DFT results

PBEsol on HSE06 geometries gives the complex formed by an antimony substitutional and a platinum substitutional (SbSi–PtSi) in c-Si (charge 0, spin 1/2, about Cs symmetry, nucleus: Pt with 3 Si at 2.30 to 2.33 Å and 1 Sb at 2.55 Å, part of the defect and with the most spin) (remark: transition-metal guests' couplings missed their lab check; much of the isotropic part may be the PAW potential's error; the orbital term is left out, and may be large) an average of the three principal values of the ¹⁹⁵Pt hyperfine tensor of -86.9 MHz.
PBEsol on HSE06 geometries predicts that Pt on Al's site in α-Al2O3 (R-3c) (charge -1, spin 1, about C3 symmetry, nucleus: Pt with 6 O at 2.09 to 2.22 Å, part of the defect and with the most spin) (remark: transition-metal guests' couplings missed their lab check; much of the isotropic part may be the PAW potential's error; the orbital term is left out, and may be large) has an average of the three principal values of the ¹⁹⁵Pt hyperfine tensor of -1063 MHz.
PBEsol on HSE06 geometries gives Pt on Ga's site in wurtzite GaN (P63mc) (charge +2, spin 1/2, about Cs symmetry, nucleus: Pt with 4 N at 1.96 to 1.98 Å, part of the defect and with the most spin) (remark: transition-metal guests' couplings missed their lab check; much of the isotropic part may be the PAW potential's error; the orbital term is left out, and may be large) an average of the three principal values of the ¹⁹⁵Pt hyperfine tensor of -575 MHz.
PBEsol on HSE06 geometries predicts that Pt on Ga's site in zinc-blende GaAs (F-43m) (charge -2, spin 1/2, about Cs symmetry, nucleus: Pt with 4 As at 2.41 to 2.42 Å, part of the defect and with the most spin) (remark: transition-metal guests' couplings missed their lab check; much of the isotropic part may be the PAW potential's error; the orbital term is left out, and may be large) has an average of the three principal values of the ¹⁹⁵Pt hyperfine tensor of -10.1 MHz.
r2SCAN on HSE06 geometries predicts that silicon-site platinum (PtSi) in 4H-SiC (4H polytype, charge +1, spin 1/2, on the hexagonal site of Si, about Cs symmetry, nucleus: Pt with 4 C at 2.01 to 2.07 Å, part of the defect and with the most spin) (remark: transition-metal guests' couplings missed their lab check; much of the isotropic part may be the PAW potential's error; the orbital term is left out, and may be large; in a test radical the isotropic part was over 25% off the all-electron value) has an average of the three principal values of the ¹⁹⁵Pt hyperfine tensor of -537 MHz.